Simulation summary

Crystal; Symmetry; Case; experiment; Method; Remark; Ionisation energy [eV]
ferroelectric perovskite CdTiO3(0 1 0); Pna2_1; -; -; r2SCAN; -; 6.71
α-Li3AlH6(11-20); -; -; -; r2SCAN; -; 4.80
corundum-type In2O3(0001); -; -; In2O3 (Ia-3): ionisation energy 8.15 eV; r2SCAN; -; 6.43
PbHfO3(0001); R-3; -; -; r2SCAN+rVV10; -; 5.03
Ag2BeGeS4(1 1 0); I-42m; -; -; r2SCAN; -; 6.10
NaCN2H(1 0 2); Pbcm; -; -; r2SCAN; -; 4.90
Sm(CO3)(OH); P212121; (001) surface; -; r2SCAN; 4f levels left out; 6.19
InGa2N3(0 1 0); Cmc2_1; -; -; r2SCAN+rVV10; -; 5.64
AgAsO2; Pbca; (001) surface; -; r2SCAN; -; 5.55
Sn5S6(1 0 0); C2/m; -; -; r2SCAN+rVV10; -; 5.43
SrReN3(1 1 0); C2/c; -; -; r2SCAN; -; 4.97
Li2SrSnO4; I-42m; (001) surface; -; r2SCAN; -; 5.38
Sb3Te2S; P-3m1; (0001) surface; -; r2SCAN+rVV10; -; 4.55
LiCdInSe3(0 1 0); Cm; -; -; r2SCAN+rVV10; -; 6.10
AgGa5O8(1 0 0); F-43m; -; -; r2SCAN; -; 5.25
Ag2BeSnS4(1 1 0); I-42m; -; -; r2SCAN; -; 5.97
brucite (Mg(OH)2); -; (0001) slab; -; r2SCAN+rVV10; -; 4.73
SrCa2P2; P-3m1; (0001) surface; -; r2SCAN; -; 3.08
Ca3MoO6(1 1 1); P2_1/c; -; -; r2SCAN; -; 5.68
Ti2Sn3O10(0 1 0); Cmm2; -; -; r2SCAN+rVV10; -; 7.83
HgIn2GeN4(1 0 2); I-42m; -; -; r2SCAN; -; 5.39
Gd2GeB2O8; P21/c; (10-1) surface; -; r2SCAN; -; 7.12
Rb2LiPO4(0 1 0); Cmc2_1; -; -; r2SCAN; -; 4.00
Ba2GeP2(1 1 -1); P2_1/c; -; -; r2SCAN; -; 2.91